- 3C-SiC, Li substituting for C (Li_C), defect charge +1, 2S = 2, off-center Li (vacancy-interstitial-like geometry), phonon-carrier scattering not included: HSE06 (partly with r2SCAN force constants) + T-matrix and Boltzmann transport (remark: the same calculation in r2SCAN missed its lab check on dopants that give free carriers; the defect's scattering is probably a little low; leaves out scattering by the defect's spin or reorientation; may not be converged in the phonon mesh; rough, as it's largely extrapolated to long waves; from a small supercell, whose images affect the defect strongly; rough, as a distortion around the defect is nearly unstable) lattice thermal conductivity at 300 K (1e21 defects/cm³) 17.5 W/(m K)
- Si-Si bond of SiHF-Si on an edge of an H-terminated ten-atom silicon cluster (a (100) surface model), oxidized by H2O2 in the presence of HF in water, 3 additional explicit water molecules, 1 M preassociated etchant, stepwise oxidation: ωB97M-V/SMD//B3LYP-D4 (remark: this method missed its lab check; the change with temperature is unreliable) Gibbs energy barrier at 80 °C (largest rise from the reactants or any minimum reached first) 80.6 kJ/mol, log10 of the Eyring rate per bond in s⁻¹ (80 °C, 1 mol/L of preassociated etchant) 0.9